monoclinic Ca2Ni2Zn3 (C2/m, monoclinic); r2SCAN; electric field gradient (EFG) Vzz at calcium nuclei -3.15 ×10²¹ V/m²; asymmetry parameter η of the Ca EFG tensor 0.49; Ca quadrupolar coupling constant CQ (absolute value) 3.11 MHz; position of the highest-frequency peak in the calcium NQR spectrum 0.650 MHz; electric field gradient (EFG) Vzz at nickel nuclei 4.09 ×10²¹ V/m²; asymmetry parameter η of the Ni EFG tensor 0.67
monoclinic Ba4Bi2P (C2/m, monoclinic); r2SCAN+rVV10; electric field gradient (EFG) Vzz at bismuth nuclei 55.9 ×10²¹ V/m²; asymmetry parameter η of the Bi EFG tensor 0.28; Bi quadrupolar coupling constant CQ (absolute value) 571 MHz; position of the highest-frequency peak in the bismuth NQR spectrum 94.5 MHz; electric field gradient (EFG) Vzz at phosphorus nuclei 2.41 ×10²¹ V/m²; asymmetry parameter η of the P EFG tensor 0.17
rhombohedral LiPaSb2S6 (R3, rhombohedral); r2SCAN+rVV10; electric field gradient (EFG) Vzz at lithium nuclei 0.048 ×10²¹ V/m²; asymmetry parameter η of the Li EFG tensor 0.00; Li quadrupolar coupling constant CQ (absolute value) 0.047 MHz; position of the highest-frequency peak in the lithium NQR spectrum 0.023 MHz; electric field gradient (EFG) Vzz at protactinium nuclei 7.86 ×10²¹ V/m²; asymmetry parameter η of the Pa EFG tensor 0.00
tetragonal SrIrAs (I41md, tetragonal); r2SCAN; electric field gradient (EFG) Vzz at strontium nuclei -2.85 ×10²¹ V/m²; asymmetry parameter η of the Sr EFG tensor 0.46; Sr quadrupolar coupling constant CQ (absolute value) 21.1 MHz; position of the highest-frequency peak in the strontium NQR spectrum 3.45 MHz; electric field gradient (EFG) Vzz at arsenic nuclei 2.35 ×10²¹ V/m²; asymmetry parameter η of the As EFG tensor 0.74
monoclinic Ag2Hg2I3 (C2/m, monoclinic); r2SCAN+rVV10; electric field gradient (EFG) Vzz at silver nuclei 3.22 ×10²¹ V/m²; asymmetry parameter η of the Ag EFG tensor 0.59
NaTlFe2I8 (C2/m); r2SCAN+U+rVV10; electric field gradient (EFG) Vzz at iron nuclei -2.01 ×10²¹ V/m²; asymmetry parameter η of the Fe EFG tensor 0.19
hexagonal YMgZn2 (P63/mmc, hexagonal); r2SCAN; electric field gradient (EFG) Vzz at yttrium nuclei -0.87 ×10²¹ V/m²; asymmetry parameter η of the Y EFG tensor 0.00; electric field gradient (EFG) Vzz at magnesium nuclei 1.47 ×10²¹ V/m²; asymmetry parameter η of the Mg EFG tensor 0.00; Mg quadrupolar coupling constant CQ (absolute value) 7.06 MHz; position of the highest-frequency peak in the magnesium NQR spectrum 2.12 MHz
triclinic C5H9N9O2S (P-1, triclinic); r2SCAN+rVV10; electric field gradient (EFG) Vzz at sulfur nuclei -21.1 ×10²¹ V/m²; asymmetry parameter η of the S EFG tensor 0.50; S quadrupolar coupling constant CQ (absolute value) 35.4 MHz; position of the highest-frequency peak in the sulfur NQR spectrum 18.4 MHz
rhombohedral CdGaPS (R3m, rhombohedral); r2SCAN; electric field gradient (EFG) Vzz at phosphorus nuclei -2.12 ×10²¹ V/m²; asymmetry parameter η of the P EFG tensor 0.00; electric field gradient (EFG) Vzz at sulfur nuclei 5.74 ×10²¹ V/m²; asymmetry parameter η of the S EFG tensor 0.00; S quadrupolar coupling constant CQ (absolute value) 9.63 MHz; position of the highest-frequency peak in the sulfur NQR spectrum 4.82 MHz
trigonal NaPtTeO6 (P-31c, trigonal); r2SCAN; electric field gradient (EFG) Vzz at oxygen nuclei -11.3 ×10²¹ V/m²; asymmetry parameter η of the O EFG tensor 0.82; O quadrupolar coupling constant CQ (absolute value) 6.98 MHz; position of the highest-frequency peak in the oxygen NQR spectrum 1.90 MHz
orthorhombic CuZn2Ga (Pmmn, orthorhombic); r2SCAN; electric field gradient (EFG) Vzz at copper nuclei 1.73 ×10²¹ V/m²; asymmetry parameter η of the Cu EFG tensor 0.17; Cu quadrupolar coupling constant CQ (absolute value) 9.21 MHz; position of the highest-frequency peak in the copper NQR spectrum 4.63 MHz; electric field gradient (EFG) Vzz at zinc nuclei 3.26 ×10²¹ V/m²; asymmetry parameter η of the Zn EFG tensor 0.06
La2CoPtN (P4/mmm); r2SCAN; electric field gradient (EFG) Vzz at lanthanum nuclei -23.9 ×10²¹ V/m²; asymmetry parameter η of the La EFG tensor 0.20; La quadrupolar coupling constant CQ (absolute value) 119 MHz; position of the highest-frequency peak in the lanthanum NQR spectrum 25.4 MHz; electric field gradient (EFG) Vzz at cobalt nuclei -8.87 ×10²¹ V/m²; asymmetry parameter η of the Co EFG tensor 0.09
monoclinic Na2VCl6 (P21/c, monoclinic); r2SCAN+U; electric field gradient (EFG) Vzz at sodium nuclei 0.41 ×10²¹ V/m²; asymmetry parameter η of the Na EFG tensor 0.47; Na quadrupolar coupling constant CQ (absolute value) 1.03 MHz; position of the highest-frequency peak in the sodium NQR spectrum 0.534 MHz; electric field gradient (EFG) Vzz at vanadium nuclei 9.18 ×10²¹ V/m²; asymmetry parameter η of the V EFG tensor 0.25
monoclinic La4Pd2Cu5 (P2/m, monoclinic); r2SCAN; electric field gradient (EFG) Vzz at palladium nuclei 11.9 ×10²¹ V/m²; asymmetry parameter η of the Pd EFG tensor 0.70; Pd quadrupolar coupling constant CQ (absolute value) 191 MHz; position of the highest-frequency peak in the palladium NQR spectrum 53.0 MHz
hexagonal InW3Te3 (P63/m, hexagonal); r2SCAN+rVV10; electric field gradient (EFG) Vzz at tellurium nuclei 17.7 ×10²¹ V/m²; asymmetry parameter η of the Te EFG tensor 0.94
orthorhombic TlIn3F10 (Pmma, orthorhombic); r2SCAN; electric field gradient (EFG) Vzz at thallium nuclei -7.43 ×10²¹ V/m²; asymmetry parameter η of the Tl EFG tensor 0.71
tetragonal ordered TiIn0.75Ga0.25 (P4/mmm, tetragonal); r2SCAN; electric field gradient (EFG) Vzz at gallium nuclei -9.04 ×10²¹ V/m²; asymmetry parameter η of the Ga EFG tensor 0.02; Ga quadrupolar coupling constant CQ (absolute value) 37.4 MHz; position of the highest-frequency peak in the gallium NQR spectrum 18.7 MHz
YZr5 (P-62m); r2SCAN; electric field gradient (EFG) Vzz at yttrium nuclei 4.85 ×10²¹ V/m²; asymmetry parameter η of the Y EFG tensor 0.00
hexagonal LaIr3Sn2 (P6/mmm, hexagonal); r2SCAN; electric field gradient (EFG) Vzz at lanthanum nuclei 4.39 ×10²¹ V/m²; asymmetry parameter η of the La EFG tensor 0.00; La quadrupolar coupling constant CQ (absolute value) 21.9 MHz; position of the highest-frequency peak in the lanthanum NQR spectrum 4.68 MHz; electric field gradient (EFG) Vzz at tin nuclei -14.6 ×10²¹ V/m²; asymmetry parameter η of the Sn EFG tensor 0.00
monoclinic Ge2Br3F (C2/m, monoclinic); r2SCAN+rVV10; electric field gradient (EFG) Vzz at fluorine nuclei 11.4 ×10²¹ V/m²; asymmetry parameter η of the F EFG tensor 0.26
monoclinic AsTeSe4 (C2/m, monoclinic); r2SCAN+rVV10; electric field gradient (EFG) Vzz at arsenic nuclei 2.55 ×10²¹ V/m²; asymmetry parameter η of the As EFG tensor 0.26; As quadrupolar coupling constant CQ (absolute value) 19.2 MHz; position of the highest-frequency peak in the arsenic NQR spectrum 9.70 MHz; electric field gradient (EFG) Vzz at tellurium nuclei 6.49 ×10²¹ V/m²; asymmetry parameter η of the Te EFG tensor 0.00
Cu2Cr3SbS8 (R-3m); r2SCAN; electric field gradient (EFG) Vzz at copper nuclei 0.24 ×10²¹ V/m²; asymmetry parameter η of the Cu EFG tensor 0.00; Cu quadrupolar coupling constant CQ (absolute value) 1.27 MHz; position of the highest-frequency peak in the copper NQR spectrum 0.635 MHz; electric field gradient (EFG) Vzz at chromium nuclei -2.06 ×10²¹ V/m²; asymmetry parameter η of the Cr EFG tensor 0.10
BaAgBiCl6 (P-31c); r2SCAN+rVV10; electric field gradient (EFG) Vzz at bismuth nuclei 4.44 ×10²¹ V/m²; asymmetry parameter η of the Bi EFG tensor 0.00; Bi quadrupolar coupling constant CQ (absolute value) 45.3 MHz; position of the highest-frequency peak in the bismuth NQR spectrum 7.55 MHz; electric field gradient (EFG) Vzz at chlorine nuclei 10.5 ×10²¹ V/m²; asymmetry parameter η of the Cl EFG tensor 0.53
cubic CaLa6Se8 (Fm-3m, cubic); r2SCAN+rVV10; electric field gradient (EFG) Vzz at calcium nuclei 0.00 ×10²¹ V/m²; electric field gradient (EFG) Vzz at lanthanum nuclei -1.38 ×10²¹ V/m²; asymmetry parameter η of the La EFG tensor 0.11; La quadrupolar coupling constant CQ (absolute value) 6.85 MHz; position of the highest-frequency peak in the lanthanum NQR spectrum 1.47 MHz